Crystal & System & Theory & Remark & Zn 2p XPS binding energy shift vs. the mean over Zn atoms in the defect-free film [eV] \\
\hline
amorphous gallium-zinc oxide (2:1 Ga:Zn) & Zn atom (neighbours O at 1.91, 1.97, 2.01 and 2.12 Å; nearest metal Ga at 3.08 Å), quenched structure 5, no defects & HSE06 ΔSCF on r2SCAN geometries & not checked against measurements; a learned potential made the glass & -0.18 \\